Calculated properties

- amorphous form of InGaZnO4, O atom (bonded to 2 In, 1 Ga and 1 Zn; 3.35 Å from the defect) at an O vacancy (charge +2; the missing O was bonded to 1 In, 1 Ga and 1 Zn; nearest metals Ga at 2.3 Å, In at 2.5 Å, Zn at 2.7 Å, Ga at 2.7 Å and Ga at 3.2 Å): r²SCAN (remark: not checked against measurements; a learned potential made the glass; without the cell's charged background, about 0.2 eV higher per unit of positive charge; with the core hole its sign may differ) initial-state chemical shift of the O 1s binding energy from its mean in the defect-free film 0.09 eV, O 1s BE shift (initial state only, same atom, defective minus pristine) 0.18 eV
- reaction TaF5(g) + 5/3 NH3(g) → TaN(s) + 1/3 N2(g) + 5 HF(g): optB88-vdW//rev-vdW-DF2 (remark: this method missed its lab check, putting depositions too far uphill) reaction energy from total electronic energies 4.35 eV, Δ_rG at 200 °C, p_i = 1 bar for every gas 2.65 eV, Δ_rG at 300 °C, p_i = 1 bar for every gas 2.33 eV, Δ_rG at 400 °C, p_i = 1 bar for every gas 2.01 eV